Simulation summary

At the r2SCAN+rVV10 level, the reaction Si-O + H2O → Si-OH + H-O of one molecule with one Si-O bond in amorphous ZrSiO4 (at one 1.64 Å bond picked for a low transition state, with the attacked Si bonded to 4 O, and the leaving O to 1 Si and 2 Zr at angles of 100° and 137° to the bond, with the molecule beside it, before it reacts) (remark: a learned potential made the glass; other bonds change too) shows a net atomic charge on the attacked Si (Bader) of 3.21 e, a Bader charge on the leaving O atom of -1.50 e, a Bader charge q of the O from the incoming molecule of -1.34 e and an atoms-in-molecules (AIM) net charge of the transferred hydrogen of 0.67 e.
At the r2SCAN+rVV10 level, the reaction Si-CH3 + H2S → Si-SH + CH4 of one molecule with one Si-CH3 bond in hydrogenated amorphous silicon carbonitride (SiCN:H) with 39% H (modelled as Si36N22C28H54) (at one 1.88 Å bond picked for a low transition state, with the attacked Si bonded to 1 N and 3 C, and the leaving C to 3 H and 1 Si at angles of 106°, 112° and 116° to the bond, before the molecule comes) (remark: the glass is a bond-switching model) shows a net atomic charge on the attacked Si (Bader) of 2.85 e and a Bader charge on the leaving C atom of -0.73 e.
At the r2SCAN+rVV10 level, the reaction Si-C + H2O → Si-OH + H-C of one molecule with one Si-C bond in SiOCN glass (H atomic fraction 11%, model stoichiometry Si40O40N18C10H14) (at one 1.88 Å bond picked as typical, with the attacked Si bonded to 2 O, 1 N and 1 C, and the leaving C to 2 H and 2 Si at angles of 106°, 106° and 129° to the bond, in the product) (remark: the glass is a bond-switching model) shows a net atomic charge on the attacked Si (Bader) of 3.21 e, a Bader charge on the leaving C atom of -0.75 e, a Bader charge q of the O from the incoming molecule of -1.50 e and an atoms-in-molecules (AIM) net charge of the transferred hydrogen of 0.05 e.
At the r2SCAN+rVV10 level, the reaction Si-O + H2O → Si-OH + H-O of one molecule with one Si-O bond in amorphous phase of Si2N2O (at one 1.63 Å bond picked for a low transition state, with the attacked Si bonded to 3 O and 1 N, and the leaving O to 2 Si at an angle of 122° to the bond, before the molecule comes) (remark: a learned potential made the glass) shows a net atomic charge on the attacked Si (Bader) of 3.19 e and a Bader charge on the leaving O atom of -1.63 e.
According to r2SCAN+rVV10, the reaction Si-O + H2O → Si-OH + H-O of one molecule with one Si-O bond in densified a-SiO2 (pristine network before the molecule arrives, at one representative 1.63 Å bond from the attacked Si in its SiO4 unit to the leaving O, which bridges 2 Si at 131°) (remark: the glass is a bond-switching model) has a net atomic charge on the attacked Si (Bader) of 3.26 e and a Bader charge on the leaving O atom of -1.63 e.
At the r2SCAN+rVV10 level, the reaction Si-O + HF → Si-F + H-O of one molecule with one Si-O bond in Si30B8O72 model of borosilicate glass with four B for every 15 Si (before the molecule arrives, at one 1.63 Å bond selected for its low-energy transition state, attacked Si coordinated to 4 O, leaving O to 2 Si at 133° to that bond) (remark: the glass is a bond-switching model) shows a net atomic charge on the attacked Si (Bader) of 3.27 e and a Bader charge on the leaving O atom of -1.62 e.
At the r2SCAN+rVV10 level, the reaction Si-O + HF → Si-F + H-O of one molecule with one Si-O bond in OSG (SiCOH) with one methyl group per Si atom (modeled as Si22C22O33H66) (at one 1.63 Å bond picked for a low product, with the attacked Si bonded to 3 O and 1 C, and the leaving O to 2 Si at an angle of 135° to the bond, at the transition state) (remark: the glass is a bond-switching model) shows a net atomic charge on the attacked Si (Bader) of 3.13 e, a Bader charge on the leaving O atom of -1.56 e, a Bader charge q of the F from the incoming molecule of -0.83 e and an atoms-in-molecules (AIM) net charge of the transferred hydrogen of 0.69 e.
According to r2SCAN+rVV10, the reaction Si-H + CH3OH → Si-OCH3 + H2 of one molecule with one Si-H bond in amorphous silicon nitride with 20 at.% incorporated H (SiN:H, simulated as Si44N62H26) (at one 1.47 Å bond picked for a low transition state, with the attacked Si bonded to 1 H and 3 N, and the leaving H to 1 Si, with the molecule beside it, before it reacts) (remark: the glass is a bond-switching model) has a net atomic charge on the attacked Si (Bader) of 2.96 e, a Bader charge on the leaving H atom of -0.66 e, a Bader charge q of the O from the incoming molecule of -1.21 e and an atoms-in-molecules (AIM) net charge of the transferred hydrogen of 0.62 e.
According to r2SCAN+rVV10, the reaction Si-O + H2 → Si-H + H-O of one molecule with one Si-O bond in fluorinated silica glass (SiOF) at 7 at.% F (simulated as Si36F8O68) (at one 1.63 Å bond picked for a low product, with the attacked Si bonded to 4 O, and the leaving O to 2 Si at an angle of 123° to the bond, before the molecule comes) (remark: the glass is a bond-switching model) has a net atomic charge on the attacked Si (Bader) of 3.26 e and a Bader charge on the leaving O atom of -1.63 e.
According to r2SCAN+rVV10, the reaction Si-CH3 + HCl → Si-Cl + CH4 of one molecule with one Si-CH3 bond in hydrogenated a-SiC containing 42 atom % H (Si40C44H60 supercell) (at one 1.89 Å bond picked as typical, with the attacked Si bonded to 4 C, and the leaving C to 3 H and 1 Si at angles of 111°, 111° and 112° to the bond, at the transition state) (remark: the glass is a bond-switching model) has a net atomic charge on the attacked Si (Bader) of 2.67 e, a Bader charge on the leaving C atom of -0.56 e, a Bader charge q of the Cl from the incoming molecule of -0.68 e and an atoms-in-molecules (AIM) net charge of the transferred hydrogen of 0.26 e.
At the r2SCAN+rVV10 level, the reaction Si-H + HF → Si-F + H2 of one molecule with one Si-H bond in Si-rich a-SiN:H with 13 at.% H (Si52N56H16 model) (at one 1.49 Å bond picked for a low product, with the attacked Si bonded to 1 H and 3 N, and the leaving H to 1 Si, with the molecule beside it, before it reacts) (remark: the glass is a bond-switching model) shows a net atomic charge on the attacked Si (Bader) of 2.99 e, a Bader charge on the leaving H atom of -0.66 e, a Bader charge q of the F from the incoming molecule of -0.80 e and an atoms-in-molecules (AIM) net charge of the transferred hydrogen of 0.69 e.
According to r2SCAN+rVV10, the reaction Si-O + HBr → Si-Br + H-O of one molecule with one Si-O bond in porous organosilicate glass (SiCOH) with two methyl groups to three Si (modelled as Si27C18O45H54) (at one 1.64 Å bond picked for a low transition state, with the attacked Si bonded to 3 O and 1 C, and the leaving O to 2 Si at an angle of 128° to the bond, with the molecule beside it, before it reacts) (remark: the glass is a bond-switching model) has a net atomic charge on the attacked Si (Bader) of 3.14 e, a Bader charge on the leaving O atom of -1.64 e, a Bader charge q of the Br from the incoming molecule of -0.21 e and an atoms-in-molecules (AIM) net charge of the transferred hydrogen of 0.21 e.
According to r2SCAN+rVV10, the reaction Si-O + HF → Si-F + H-O of one molecule with one Si-O bond in amorphous phase of Al2SiO5 (one 1.63 Å bond taken as typical, in a 170° Si–O–Si linkage with 4 O on the attacked Si and 2 Si on the leaving-group O, once the product has formed) (remark: a learned potential made the glass; other bonds change too) has a net atomic charge on the attacked Si (Bader) of 3.26 e, a Bader charge on the leaving O atom of -1.55 e, a Bader charge q of the F from the incoming molecule of -0.87 e and an atoms-in-molecules (AIM) net charge of the transferred hydrogen of 0.69 e.
At the r2SCAN+rVV10 level, the reaction Si-Si + H2 → Si-H + H-Si of one molecule with one Si-Si bond in silicon (amorphous, hydrogenated, 10 at.% H, cell formula H12Si108) (at one 2.37 Å bond picked for a low transition state, with the attacked Si bonded to 4 Si, and the leaving Si to 4 Si at angles of 84°, 121° and 131° to the bond, at the transition state) (remark: a learned potential made the glass; other bonds change too; the highest of 2 saddles; a higher saddle may lie on the way) shows a net atomic charge on the attacked Si (Bader) of 0.47 e, a Bader charge on the leaving Si atom of 0.04 e, a Bader charge of the molecule-derived attacking H of -0.32 e and an atoms-in-molecules (AIM) net charge of the transferred hydrogen of -0.25 e.
At the r2SCAN+rVV10 level, the reaction Si-O + HF → Si-F + H-O of one molecule with one Si-O bond in Si42C10O64 model of amorphous silicon oxycarbide containing 9 at.% carbon and no hydrogen (at one 1.7 Å bond picked for a low transition state, with the attacked Si bonded to 3 O and 1 C, and the leaving O to 2 Si at an angle of 125° to the bond, before the molecule comes) (remark: the glass is a bond-switching model) shows a net atomic charge on the attacked Si (Bader) of 3.09 e and a Bader charge on the leaving O atom of -1.61 e.
According to r2SCAN+rVV10, the reaction Si-O + H2O → Si-OH + H-O of one molecule with one Si-O bond in Si32P4O74 supercell representing PSG with Si/P = 8 (pristine network before the molecule arrives, at one representative 1.62 Å bond from the attacked Si in its SiO4 unit to the leaving O, which bridges 2 Si at 137°) (remark: the glass is a bond-switching model) has a net atomic charge on the attacked Si (Bader) of 3.26 e and a Bader charge on the leaving O atom of -1.63 e.
According to r2SCAN+rVV10, the reaction Si-N + HF → Si-F + H-N of one molecule with one Si-N bond in non-crystalline SiCN hydrogenated to 21 at.% H (cell formula Si46N32C26H28) (at one 1.79 Å bond picked for a low product, with the attacked Si bonded to 1 H and 3 N, and the leaving N to 3 Si at angles of 89° and 120° to the bond, with the molecule beside it, before it reacts) (remark: the glass is a bond-switching model) has a net atomic charge on the attacked Si (Bader) of 2.97 e, a Bader charge on the leaving N atom of -2.31 e, a Bader charge q of the F from the incoming molecule of -0.81 e and an atoms-in-molecules (AIM) net charge of the transferred hydrogen of 0.73 e.
At the r2SCAN+rVV10 level, the reaction Si-O + H2O → Si-OH + H-O of one molecule with one Si-O bond in amorphous phase of Zn2SiO4 (at one 1.59 Å bond picked for a low product, with the attacked Si bonded to 4 O, and the leaving O to 1 Si and 1 Zn at an angle of 145° to the bond, before the molecule comes) (remark: a learned potential made the glass) shows a net atomic charge on the attacked Si (Bader) of 3.22 e and a Bader charge on the leaving O atom of -1.51 e.
According to r2SCAN+rVV10, the reaction Si-Si + HF → Si-F + H-Si of one molecule with one Si-Si bond in amorphous SiO_x network with stoichiometry x = 1.75 (represented by Si40O70) (at one 2.38 Å bond picked as typical, with the attacked Si bonded to 3 O and 1 Si, and the leaving Si to 3 O and 1 Si at angles of 109°, 110° and 117° to the bond, with the molecule beside it, before it reacts) (remark: the glass is a bond-switching model) has a net atomic charge on the attacked Si (Bader) of 2.59 e, a Bader charge on the leaving Si atom of 2.33 e, a Bader charge q of the F from the incoming molecule of -0.78 e and an atoms-in-molecules (AIM) net charge of the transferred hydrogen of 0.74 e.
At the r2SCAN+rVV10 level, the reaction Si-C + HCl → Si-Cl + H-C of one molecule with one Si-C bond in bridged organosilica glass (SiCOH) with 25% CH2 and 75% O bridges (simulated as Si32C16O48H32) (at one 1.9 Å bond picked for a low product, with the attacked Si bonded to 1 O and 3 C, and the leaving C to 2 H and 2 Si at angles of 108°, 109° and 117° to the bond, in the product) (remark: the glass is a bond-switching model) shows a net atomic charge on the attacked Si (Bader) of 2.96 e, a Bader charge on the leaving C atom of -0.76 e, a Bader charge q of the Cl from the incoming molecule of -0.76 e and an atoms-in-molecules (AIM) net charge of the transferred hydrogen of 0.02 e.